Calculated properties

* In3VO7 (#63), p-type transport: HSE06 + SOC Seebeck coefficient at 900 K (doping 1e+18 per cm³) 820 μV/K, Seebeck coefficient at 900 K (doping 1e+19 per cm³) 622 μV/K, Seebeck coefficient at 900 K (doping 1e+20 per cm³) 424 μV/K, Seebeck coefficient at 900 K (doping 1e+21 per cm³) 232 μV/K
* CaHfO3 (#148), electrons in the conduction band: HSE06 + SOC highest power factor over relaxation time (300 K) 18 ×10¹⁰ W/(m K² s), highest power factor over relaxation time (600 K) 39 ×10¹⁰ W/(m K² s), highest power factor over relaxation time (900 K) 56 ×10¹⁰ W/(m K² s)
* C8H6Br2Cl2CuN4 (#14): r2SCAN+rVV10 highest phonon frequency 3207 cm-1, mean phonon frequency 891 cm-1, Debye temperature of the mean phonon frequency 1710 K, widest phonon gap 1579 cm-1, zero point energy 165.8 meV/atom, isochoric specific heat at 298 K 0.611 J/(g K)
* Nb3O7F (#8): DFT-r2SCAN largest Pockels coefficient 7.31 pm/V, largest n3r 87.8 pm/V, largest n3r over the permittivity along the field 5.53 pm/V
* Sc2SiS (R-3m): DFT-r2SCAN highest phonon frequency 391 cm-1, mean phonon frequency 234 cm-1, Debye temperature of the mean phonon frequency 449 K, widest phonon gap 0 cm-1, zero point energy 43.5 meV/atom, isochoric specific heat at 298 K 0.594 J/(g K)
* wolframite-type MnMoO4 (#13), at 600 K: r2SCAN+U median speed (heat carriers along the worst direction) 1.8 km/s, median lifetime (heat carriers along the worst direction) 1.9 ps
* Ni(VO)2(PO4)2 (#14), at 600 K: r2SCAN+U frequency below which heat is carried (50%) 71 cm-1, frequency below which heat is carried (90%) 337 cm-1
* Ag2PdF4 (#139): DFT-r2SCAN (remark: without LO-TO splitting) highest zone-center phonon 503 cm-1
* AuRu2O3F6 (#8), 1s core orbital of fluorine, reference: LiF, in space group 225: DFT-r2SCAN binding energy shift 0.85 eV, initial state part of the shift 3.58 eV, screening part of the shift -2.73 eV
* Sc2TiN3 (#139): DFT-r2SCAN volume 11 Å³/atom
* YIrGe2 (Immm): r2SCAN + SOC (remark: The undoped crystal's own electrons and holes change the coefficient by 10 μV/K or more up to 10²¹ per cm³ at 300 K, up to 10²¹ at 600 K and up to 10²¹ at 900 K, and the second set's often at heavier doping and lower temperature too. Those values, of which some even have their sign reversed, hang on the overlap, and on giving electrons and holes the same relaxation time. HSE06 gives these bands no gap) undoped conductivity over relaxation time (c, 300 K) 95 ×10¹⁸ per Ω m s, undoped conductivity over relaxation time (c, 600 K) 94 ×10¹⁸ per Ω m s, undoped conductivity over relaxation time (c, 900 K) 92 ×10¹⁸ per Ω m s
* In2TeO6 (#58), at 300 K: DFT-r2SCAN lattice thermal conductivity 12 W/(m K), isotopically pure lattice thermal conductivity 12 W/(m K), lattice thermal conductivity in 100 nm grains 6.4 W/(m K), lattice thermal diffusivity 5.2 mm²/s, isochoric heat capacity 2.32 MJ/(m³ K), heat capacity weighted anharmonic linewidth percent of frequency 1.4